Calculated properties

At the r²SCAN level, a (101)-oriented surface of orthorhombic SrNbO<sub>3</sub> shows a surface formation energy of 1.4 J m-2.